When a nonpolar o-phase (Pbcn) HfO2 (111) film with 3 layers of metal ions and vacuum on both sides (Miller indices referred to a 4.9 × 5.7 × 5.2 Å cell, clean surface) is calculated with HSE06 on r2SCAN+rVV10 geometries (remark: this method missed its lab check; it may have no barrier to the lower form; only metastable; the k-mesh can miss a band edge), the depth of the bulk valence band maximum below the average of the two surface vacuum levels is 8.57 eV.
We ran r2SCAN+rVV10 on a t-ZrO2 (110) slab in vacuum (P42/nmc, 4 cation layers) (indices in the a, b, c = 3.6, 3.6, 5.2 Å setting, adsorbate-free, no symmetry breaking allowed) (remark: not checked against measurements; keeps its phase only while its symmetry is held; the k-mesh can miss a band edge) and found that its ionisation energy (mean of both faces) is 7.36 eV, its electron affinity χ (two-surface average) is 3.87 eV and its calculated energy gap (counting any surface states) is 3.49 eV.
When an unsupported (110) nanosheet comprising 8 cationic layers of m-Hf0.5Zr0.5O2 (P21/c) (1×2 slab model, Hf and Zr on alternating atomic planes, nothing adsorbed) is calculated with r2SCAN+rVV10 (remark: the same calculation in HSE06 missed its lab check; the k-mesh can miss a band edge), the bulk-based ionization potential (IP) of the surface with higher E_vac is 6.16 eV and the ionization energy from the bulk VBM at the surface with the lower vacuum level is 6.11 eV.